First-principles data

* tantalum monocarbide (TaC) (Fm-3m), free-standing (100) nanofilm (thickness 0.22 nm), 1 monolayer, 300 K, transport along [001]: RPBE on rescaled r²SCAN geometries (remark: not checked against measurements) ballistic conductance per unit width for a Fermi level shift of -0.2 eV 1.94 G₀/nm, ballistic conductance per unit width for a Fermi level shift of -0.1 eV 1.83 G₀/nm, ballistic conductance per unit width for a Fermi level shift of +0.1 eV 1.83 G₀/nm, ballistic conductance per unit width for a Fermi level shift of +0.2 eV 2.00 G₀/nm
* niobium arsenide (NbAs) (I4$_{1}$md), free-standing (001) nanofilm (thickness 4.12 nm), asymmetric slab of 28 atomic layers, Nb-terminated top surface, T = 300 K, transport along the lower-conductivity in-plane <100> direction: PBEsol on rescaled r²SCAN geometries (remark: not checked against measurements) ballistic conductance per unit width for a Fermi level shift of -0.2 eV 16.3 G₀/nm, ballistic conductance per unit width for a Fermi level shift of -0.1 eV 13.8 G₀/nm, ballistic conductance per unit width for a Fermi level shift of +0.1 eV 7.54 G₀/nm, ballistic conductance per unit width for a Fermi level shift of +0.2 eV 8.62 G₀/nm